[r2SCAN+rVV10] NEt3 adsorbed on hydroxylated monoclinic ZrO2(-111), with 4.5 bridging OH per nm², associative (non-dissociative) adsorption at 0.75 nm⁻² (remark: not checked against measurements): adsorption energy (negative if bound) = -0.97 eV